r²SCAN+rVV10 predicts that the etch step *PtF2 + *F → PtF3(g) (the Pt is an adatom, and takes F from the terrace) on F-covered Pt(111) (3.7 F atoms per nm² on the terrace) (in-plane supercell area: 1.07 nm2) (remark: its electronic state is in doubt) has a Bader charge of the reacting Pt atom at the transition state of 0.91 e and a Bader charge of the reacting F atom at the transition state of -0.60 e.